DFT results

Ca2MgAsClI2 (Pm) by HSE06 → heat of formation -1.45 eV per atom